First-principles data

Crystal, Space group, lab value, Theory, Calculated energy band gap [eV]
PbCaSr, "Pnma, No. 62", -, HSE06, 0.58
Zn2TeSe, "R3m, No. 160", "ZnSe0.5Te0.5 (alloy, F-43m): band gap = 2.3 eV", HSE06+D3, 1.58